crystal  symmetry  case  method  result
W₂S₃Se  -  sheet, biaxially strained in plane by +3%  PBEsol  average nearest-neighbor distance ⟨d_NN⟩ 2.437 Å; distance between the outermost atomic planes 3.223 Å; shortest bond length from W to its first coordination sphere 2.411 Å; longest W bond length in the first coordination shell 2.543 Å
SnGe  Imm2  +3.6% strain along the [010] axis, no transverse cell relaxation  r2SCAN  average nearest-neighbor distance ⟨d_NN⟩ 2.644 Å; shortest bond length from Sn to its first coordination sphere 2.671 Å; longest Sn bond length in the first coordination shell 2.808 Å
LaPb3  Pm-3m  on the lattice of LaSn3  PBE  average nearest-neighbor distance ⟨d_NN⟩ 3.404 Å; mean distance between the lead site and the 12 closest atoms 3.404 Å
Cr5Te8  C2/m  +2% biaxial strain in the (001) plane, other dimensions held  LDA  average nearest-neighbor distance ⟨d_NN⟩ 2.652 Å; shortest bond length from Cr to its first coordination sphere 2.633 Å; longest Cr bond length in the first coordination shell 2.826 Å